trigonal Al3PAsSb [P3m1] by PBE0 -> calculated direct band gap 2.116 eV
orthorhombic InAlAsSb [Pmm2], under biaxial strain of -1% in the (001) plane by PBEsol (remark: doubtful: the gap is so narrow that the bands may be crossed or inverted) -> calculated energy gap 0.02 eV
Sn2SSe, nanosheet by PBEsol -> mean 2D Young's modulus 37.74 N/m
orthorhombic GeSnO4 [Cmmm] by LDA -> crystal density 6.703 g/cc, average nearest-neighbor distance ⟨dNN⟩ 1.913 Å, unit-cell parameter a 6.395 Å, b lattice parameter 6.503 Å, cell parameter along the c axis 3.042 Å, average nearest-neighbor distance at the 6-coordinate Ge site 1.909 Å